Computed values

We ran the study of adsorption in BEEF-vdW (on RPBE's structures) on the Co<sub>2</sub>AlP (001) surface (P4/mmm) (slab: large) and found that its BEEF-vdW ensemble standard deviation of the COOH adsorption energy is 0.18 eV, its BEEF-vdW ensemble standard deviation of the HCOO adsorption energy is 0.20 eV and its BEEF-vdW ensemble standard deviation of E<sub>ads</sub>(COOH) − E<sub>ads</sub>(HCOO) is 0.10 eV. When a (100) slab of aurostibite (gold diantimonide) (slab: large) is calculated with the study of adsorption in BEEF-vdW (on RPBE's structures), the BEEF-vdW ensemble standard deviation of the COOH adsorption energy is 0.22 eV, the BEEF-vdW ensemble standard deviation of the HCOO adsorption energy is 0.22 eV and the BEEF-vdW ensemble standard deviation of E<sub>ads</sub>(COOH) − E<sub>ads</sub>(HCOO) is 0.09 eV. We ran the study of adsorption in BEEF-vdW (on RPBE's structures) on the Ag<sub>7</sub>Au<sub>8</sub>As (111) surface (I4/mmm) (slab: large) and found that its BEEF-vdW ensemble standard deviation of the COOH adsorption energy is 0.20 eV.